formula, space group, functional, remark, ΔH_f [eV/atom], lab value
Al2S2Se, I41md, r2SCAN-L, -, -1.1, -
Al2SiO5, Pnnm, r2SCAN+D3(BJ), -, -3.2, "formation enthalpy = -2591.7 kJ/mol, or -3.3576 eV/atom (andalusite, 298 K)"
FeOsAl₄, "Pmc2₁, no. 26", HSE06, doubtful: it includes the strain energy of another functional's geometry, -0.3, -
OsSbTe, "P2₁/c, no. 14", r2SCAN, doubtful: two programs disagree under PBEsol, -0.2, -
La2NiAgZn, P21/m, HSE06, doubtful: it includes the strain energy of another functional's geometry, -0.3, -
BaSr3Pd2Au, R3m, PBEsol, -, -0.5, -
RhPd₃Au₅, "Imm2, no. 44", r2SCAN, -, 0.0, -
Y₂C, "P3̄m1, no. 164", MS-B86bl, doubtful: it includes the strain energy of another functional's geometry, -0.4, -
KTlSe₂, "I4/mcm, no. 140", WC, -, -0.6, -
NbV₂B₆, "R3̄m, no. 166", SevenNet-l3i5 (machine-learned potential), -, -0.7, -
La₃Ni₄Si₂, "C2/m, no. 12", r2SCAN+rVV10, -, -0.6, -
AlB₂N₂P, "I4̄m2, no. 119", r2SCAN+D3(BJ)-ATM, -, -0.7, -
Al₄AsSb₃, "I4̄2m, no. 121", MACE-MPA-0 (machine-learned potential), -, -0.2, -
Tl₂PdHgCl₆, "C2/m, no. 12", rSCAN, doubtful: it includes the strain energy of another functional's geometry, -0.9, -
LaNi₂Ga₅, "Immm, no. 71", r2SCAN, -, -0.6, -
Ag₂Cu₃F₈, "C2/m, no. 12", PBEsol, -, -1.2, -